Simulation summary

Compound & Case & Theory & (0/-1) charge transition level above the VBM [eV] & (-1/-2) charge transition level above the VBM [eV] \\
\hline
cubic GaAs & copper atom occupying a gallium lattice site adjacent to an indium atom occupying a gallium lattice site & r²SCAN & 0.15 & 0.46 \\